FeGa2Sn [Cm]
functional: r²SCAN
volume per atom: 20.6 Å^3/atom

RbFeSiO4 [P63]
functional: r2SCAN+U
volume per atom: 16.1 Å^3/atom

YMn2Co2Ga2Ge2 [I4mm]
functional: r²SCAN
volume per atom: 15.4 Å^3/atom

monoclinic CsK₆NaGe₄Si₄ [P2₁/c]
functional: r²SCAN
volume per atom: 35.8 Å^3/atom

monoclinic B₂N₂Se [P2]
functional: r²SCAN
volume per atom: 18.4 Å^3/atom

orthorhombic Mn₃TeS₂ [Ibam]
functional: r²SCAN
volume per atom: 23.1 Å^3/atom

WFeBi2 [Cm]
functional: r2SCAN+rVV10
volume per atom: 24.7 Å^3/atom

HfZr3C2 [R3m]
functional: r²SCAN
volume per atom: 17.1 Å^3/atom

monoclinic AgAu₅Se₃ [C2/m]
functional: r2SCAN+rVV10
volume per atom: 22.0 Å^3/atom

monoclinic Sc₃InSe₄ [Pm]
functional: r2SCAN+rVV10
volume per atom: 24.1 Å^3/atom

tetragonal Hf₂Zn [I4/mmm]
functional: r²SCAN
volume per atom: 19.5 Å^3/atom

AgNiPS4 [P1]
functional: r2SCAN+rVV10
volume per atom: 18.9 Å^3/atom

BiFe10O16 [C2/m]
functional: r2SCAN+U
volume per atom: 11.7 Å^3/atom

KLaRe2O6 [Cmmm]
functional: HSE06
volume per atom: 12.5 Å^3/atom

hexagonal Pd₃Au₅ [P-6m2]
functional: r²SCAN
volume per atom: 16.6 Å^3/atom

Y2Cr2C3 [C2/m]
functional: r²SCAN
volume per atom: 13.8 Å^3/atom

monoclinic Ru₂WO₇ [P2₁/c]
functional: r2SCAN+rVV10
volume per atom: 11.4 Å^3/atom

orthorhombic MoOBr₂ [Immm]
functional: r2SCAN+rVV10
volume per atom: 22.1 Å^3/atom

hexagonal LaY₂Bi₂SeF [P6₃/mmc]
functional: r²SCAN
volume per atom: 27.2 Å^3/atom

triclinic PdIn₂SiSe₆ [P-1]
functional: r2SCAN+rVV10
volume per atom: 26.9 Å^3/atom

YMo2N5 [C2]
functional: r²SCAN
volume per atom: 16.3 Å^3/atom

V3Mn4C5 [P-3m1]
functional: r²SCAN
volume per atom: 9.6 Å^3/atom

monoclinic Li₅Cu₃Mn₄O₁₂ [C2/m]
functional: r2SCAN+U
volume per atom: 9.2 Å^3/atom

orthorhombic Nb₅V₂N₈ [Cmcm]
functional: r²SCAN
volume per atom: 10.5 Å^3/atom